Computed values

Formula & Symmetry & Case & Functional & Remark & Isotropic ¹³C hyperfine coupling constant [MHz] & ¹³C anisotropic hyperfine parameter b (A∥ = a + 2b) [MHz] \\
\hline
cubic diamond (C) & - & pair made of a S substitutional and a N substitutional, charge +2, spin 1/2, about C3v symmetry, nucleus: C with 4 C at 1.52 to 1.55 Å, 2.3 Å from the atom with the most spin, mean of 3 alike & r2SCAN on HSE06 geometries & in a test radical the isotropic part was over 25% off the all-electron value & 9.20 & 1.53 \\
4H-SiC & P63mc & Mg on Si's site next to Si on C's site, 4H polytype, charge -1, spin 1/2, on the quasi-cubic site of C and the quasi-cubic site of Si, about C3v symmetry, nucleus: C with 3 Si at 1.81 to 1.84 Å and 1 Mg at 2.03 Å, 3.17 Å from the atom with the most spin, mean of 3 alike & r2SCAN on HSE06 geometries & in a test radical the isotropic part was over 25% off the all-electron value & 27.8 & 6.50 \\